Computed values

Crystal & Symmetry & Case & Method & Remark & Result \\
\hline
HfO₄Si & I4₁/amd & N replacing O, charge +3, spin 1, about C1 symmetry, nucleus: O with 1 N at 1.29 Å, 1 Si at 1.77 Å and 1 Hf at 2.68 Å, 1.29 Å from the atom with the most spin & r2SCAN on HSE06 geometries & this charge is never the stable one; a lower, rearranged state exists & ¹⁷O nuclear quadrupole coupling e²Qq/h -9.78 MHz; spin density integrated over the atom's Voronoi cell 0.301 electrons \\
alpha-quartz O₂Si & - & C replacing O, charge +1, spin 1/2, about C1 symmetry, nucleus: O with 1 C at 1.38 Å and 1 Si at 1.67 Å, 1.38 Å from the atom with the most spin & r2SCAN on HSE06 geometries & this charge is never the stable one & ¹⁷O nuclear quadrupole coupling e²Qq/h -10.2 MHz; spin density integrated over the atom's Voronoi cell 0.141 electrons \\
α-Al2O3 & R-3c & Cl on O's site next to interstitial H, charge +1, spin 1/2, about C1 symmetry, nucleus: O with 4 Al at 1.86 to 2.00 Å and 1 H at 2.04 Å, 2.04 Å from the atom with the most spin, mean of 2 alike & r2SCAN on HSE06 geometries & this charge is never the stable one & ¹⁷O nuclear quadrupole coupling e²Qq/h 2.10 MHz; spin density integrated over the atom's Voronoi cell 0.057 electrons \\
InGaZnO4 & P2/m & Pt on Ga's site, Ga and Zn ordered in rows, charge 0, spin 1/2, about Cs symmetry, nucleus: O with 2 Ga at 1.88 to 2.15 Å and 2 Zn at 1.99 Å, 3.61 Å from the atom with the most spin & PBEsol on HSE06 geometries & the sign means little, as η is near 1 & ¹⁷O nuclear quadrupole coupling e²Qq/h -2.33 MHz \\
m-HfO₂ & - & Co at an interstitial site, charge +1, spin 1, about Ci symmetry, nucleus: O with 4 Hf at 2.16 to 2.26 Å, 3.1 Å from the atom with the most spin, mean of 2 alike & r2SCAN on HSE06 geometries & - & ¹⁷O nuclear quadrupole coupling e²Qq/h -0.56 MHz; spin density integrated over the atom's Voronoi cell -0.003 electrons \\
β-Ga2O3 & C2/m & Al on Ga's site next to a vacancy of Ga, charge -1, spin 1, on the Ga site with 4 O at a mean 1.84 Å and the Ga site with 4 O at a mean 1.84 Å, about C2h symmetry, nucleus: O with 4 Ga at 1.88 to 2.10 Å, 2.73 Å from the atom with the most spin, mean of 4 alike & r2SCAN on HSE06 geometries & - & ¹⁷O nuclear quadrupole coupling e²Qq/h -2.15 MHz; spin density integrated over the atom's Voronoi cell 0.031 electrons \\
rutile O₂Ti & - & Cu replacing Ti, charge 0, spin 3/2, about C1 symmetry, nucleus: O with 3 Ti at 1.93 to 2.03 Å, 4.58 Å from the atom with the most spin, mean of 2 alike & r2SCAN on HSE06 geometries & a lower, rearranged state exists & ¹⁷O nuclear quadrupole coupling e²Qq/h 1.32 MHz; spin density integrated over the atom's Voronoi cell 0.031 electrons \\
rock-salt MgO & - & C replacing O, charge +2, spin 1, about C2v symmetry, nucleus: O with 6 Mg at 2.09 to 2.16 Å, 2.78 Å from the atom with the most spin, mean of 4 alike & r2SCAN on HSE06 geometries & this charge is never the stable one; the sign means little, as η is near 1 & ¹⁷O nuclear quadrupole coupling e²Qq/h 0.98 MHz \\